Calculated properties

At the DFT (r2SCAN) level, Cd diffusing by the vacancy mechanism in CuAl2 (copper dialuminide) [No. 140] (Al-site substitutional–vacancy pair, vacancy also on the Al site) shows a Bader charge on Cd at the saddle point of -0.26 e, a transition-state cadmium magnetic moment of 0 μB, a V_rel (saddle point) of 5.0 Å^3, a closest Cd-Cu contact in the saddle-point configuration of 2.64 Å and a closest Cd-Al contact in the saddle-point configuration of 2.79 Å.
At the DFT (r2SCAN) level, interstitial Cd diffusion in WN (tungsten mononitride) [No. 221] shows a Bader charge on Cd in the most stable configuration of 0.85 e, a local magnetic moment on Cd in the most stable configuration of 0 μB, a relaxation volume in the lowest-energy state of 13.3 Å^3 and a shortest Cd–N interatomic distance in the most stable configuration of 2.16 Å.
According to DFT (r2SCAN), Cd diffusing by the vacancy mechanism in OsAl [No. 221] (Os-site substitutional–vacancy pair, vacancy also on the Os site) has a Bader charge on Cd in the most stable configuration of -0.45 e, a local magnetic moment on Cd in the most stable configuration of 0 μB, a relaxation volume in the lowest-energy state of 5.2 Å^3, a shortest Cd–Al interatomic distance in the most stable configuration of 2.72 Å and a shortest Cd–Os interatomic distance in the most stable configuration of 2.94 Å.
According to DFT (r2SCAN), Cd diffusing by the vacancy mechanism in TaN (tantalum nitride) [No. 189] (Ta-site substitutional–vacancy pair, vacancy also on the Ta site) has a Bader charge on Cd at the saddle point of 1.07 e, a transition-state cadmium magnetic moment of 0 μB, a V_rel (saddle point) of 4.7 Å^3, a closest Cd-N contact in the saddle-point configuration of 2.26 Å and a closest Cd-Ta contact in the saddle-point configuration of 2.92 Å.
According to r²SCAN+rVV10, one Cd atom on defect-free freestanding single-layer 1T-TiS2 (where the adatom comes to rest) has a net atomic charge of Cd from Bader analysis of 0.67 e and a minimum Cd–S separation of 2.69 Å.